Computed values

We ran PET-MAD-S 1.6 (machine-learned potential) on 18H-silicon carbide in P3m1, trigonal (ε_biax = +2% in the (112̄0) plane) and found that its energy relative to the unstrained cell is 12.77 meV/atom and its mean in-plane stress, positive in tension is 9.653 GPa.

We ran PET-MAD-S 1.6+D3(BJ) (machine-learned potential) on HgBr₂ (mercuric bromide) in P4₂/nmc, tetragonal (ε_biax = -3% in the (001) plane) and found that its energy relative to the unstrained cell is 3.879 meV/atom and its mean in-plane stress, positive in tension is -0.587 GPa.

When Ti₂AlN in P6₃/mmc, hexagonal (+1% equibiaxial strain in (101̄0), other strain components zero) is calculated with SevenNet-0 (machine-learned potential), the energy relative to the unstrained cell is 2.604 meV/atom and the mean in-plane stress, positive in tension is 3.070 GPa.

When In₅GaAs₆ in Pm, monoclinic (ε_biax = +1.5% in the (010) plane) is calculated with GGA-PBE, the energy relative to the unstrained cell is 3.643 meV/atom and the mean in-plane stress, positive in tension is 1.507 GPa.

We ran GGA-PBE on SnC₃ in P4̄m2, tetragonal (+1.6% [001] uniaxial strain) and found that its energy relative to the unstrained cell is 3.343 meV/atom and its uniaxial stress, positive in tension is 6.700 GPa.

When zincblende indium phosphide (-1.5% [110] uniaxial strain) is calculated with optB88-vdW, the energy relative to the unstrained cell is 1.533 meV/atom and the uniaxial stress, positive in tension is -1.235 GPa.

When a freestanding sheet of MoSSe (under an in-plane biaxial strain of +3%) is calculated with PET-OMat-S (machine-learned potential), the energy relative to the unstrained cell is 23.66 meV/atom and the mean in-plane stress, positive in tension is 3.924 N/m.

We ran r2SCAN+D4 on S (sulfur) in P3₁21, trigonal (+2.25% equibiaxial strain in (0001), other strain components zero) and found that its energy relative to the unstrained cell is 1.057 meV/atom and its mean in-plane stress, positive in tension is 0.359 GPa.

We ran SevenNet-l3i5 (machine-learned potential) on MgScGaO₄ in R3m, rhombohedral (ε_biax = +1.5% in the (0001) plane) and found that its energy relative to the unstrained cell is 4.056 meV/atom and its mean in-plane stress, positive in tension is 3.588 GPa.

When BiSbTe₃ in R3m, rhombohedral (+1.5% strain along [112̄0], no Poisson relaxation) is calculated with PET-MAD-S 1.6+D3(BJ) (machine-learned potential), the energy relative to the unstrained cell is 1.410 meV/atom and the uniaxial stress, positive in tension is 0.854 GPa.

When YScInN₃ in Imm2, orthorhombic (ε_biax = -2.4% in the (001) plane) is calculated with GGA-PBEsol, the energy relative to the unstrained cell is 19.07 meV/atom and the mean in-plane stress, positive in tension is -9.934 GPa.

We ran r²SCAN on ScGaAl₂P₄ in P4/mmm, tetragonal (ε_biax = +2% in the (001) plane) (remark: doubtful) and found that its energy relative to the unstrained cell is 7.959 meV/atom.